With PET-OMat-S+D3(BJ) (machine-learned potential), we obtain for Cd2Sb2O7 [Fd-3m] ((001) biaxial strain, ε = -3%) a volume of 12 Å³/atom.